Simulation summary

CdOsNa₂H₆ (space group P3̄m1); DFT (r2SCAN); effective mass of electrons: 0.74 m₀
MnCd₂TlBr₈ (space group P1̄); r2SCAN+U+rVV10; effective mass of electrons: 3.30 m₀